Computed values

BeMgTe2 (I-42d); the study of doping limits (r2SCAN+rVV10, against HSE06's band edges); CBM energy minus n-type Fermi-level pinning energy: 0.576 eV; p-type dopability limit above the valence band edge: -0.30 eV
GeOsZr (P-62m); DFT-r2SCAN; formation energy per atom: -0.7 eV per atom